DFT results

| Compound | System | Theory | Remark | E(0/-1) − E_V, with E_V of amorphous InGaZnO4 [eV] | E(-1/-2) − E_V, with E_V of amorphous InGaZnO4 [eV] |
|---|---|---|---|---|---|
| Ga vacancy with extra H near the interface of a-SiO2 deposited on a-InGaZnO4 | at a depth of 2.6 Å in amorphous InGaZnO4 from interface 1 | r2SCAN | one site in one model; a metastable level in HSE06; the glass itself may hold the carrier; includes a wider rearrangement of the stack; the same calculation in HSE06 missed its lab check | 0.97 | 0.34 |